Computed values

When a neutral Si vacancy (site 1 of 2) in tetragonal Y8Si5As (I-4) (28-atom cell, from the pure elements) is calculated with HSE06 (remark: doubtful: it includes the strain energy of another functional's geometry), the E_form is 2.78 eV.

When neutral Te on the In site (site 2 of 7) in trigonal In7GaTe3Se5 (P3m1) (48-atom cell, from the pure elements) is calculated with SevenNet-0 (machine-learned potential) (remark: doubtful: it includes the strain energy of another functional's geometry), the E_form is 1.11 eV.

We ran HSE06 on a neutral La vacancy (14-fold site) in La5Ga2Sn (I4/mcm) (32-atom cell, from the pure elements) (remark: doubtful: it includes the strain energy of another functional's geometry) and found that its E_form is 1.70 eV.

We ran PBEsol on a neutral Ti vacancy in Zr5TiZn4 (P4/mmm) (40-atom cell, from the pure elements) and found that its E_form is 1.74 eV.

We ran SevenNet-l3i5 (machine-learned potential) on neutral Ag on the Sc site in tetragonal Sc2NiAg (P4/mmm) (32-atom cell, from the pure elements) and found that its E_form is 0.19 eV.

When neutral Ga on the P site (site 1 of 3) in trigonal GaAlPSb (P3m1) (48-atom cell, from the pure elements) is calculated with LDA (remark: doubtful: it includes the strain energy of another functional's geometry), the E_form is 1.88 eV.

When neutral H at an interstitial site in cubic Sr2AgBi (Fm-3m) (32-atom cell, from the pure elements) is calculated with GAM, the E_form is 0.72 eV.

When a neutral Cl vacancy (site 1 of 2) in Na2LiIrCl6 (R3) (40-atom cell, from the pure elements) is calculated with PET-OMat-S (machine-learned potential), the E_form is 2.94 eV.